Simulation summary

Ba6BiAs2Br3 [C2/m, No. 12] | r2SCAN+rVV10 | formation energy: -1.8 eV per atom
Zr2NiPtCu2In2 [P-4m2, No. 115] | r²SCAN | formation energy: -0.5 eV per atom
intermetallic Y3RhAu [P-1, No. 2] | r²SCAN | formation energy: -0.7 eV per atom
Ac2MnSbS6 [P21/c, No. 14] | r²SCAN | formation energy: -1.6 eV per atom
Na2NpTe3 (sodium neptunium telluride) [C2/m, No. 12] | r2SCAN+rVV10 | formation energy: -1.2 eV per atom
Sr2PaScSb4 [P2/m] | r2SCAN+rVV10 | formation energy: -1.1 eV per atom
AcBrF2 [Cmcm, No. 63] | r²SCAN | formation energy: -3.8 eV per atom
intermetallic HfRuRhZn [Pmmm, No. 47] | r²SCAN | formation energy: -0.6 eV per atom